DFT results

Crystal & Symmetry & Theory & Local magnetic moment on Pu [μ_B] & Local magnetic moment on N [μ_B] \\
\hline
tetragonal ScPuNSe$_2$ & No. 129 & DFT-r2SCAN & 3.59 & -0.27 \\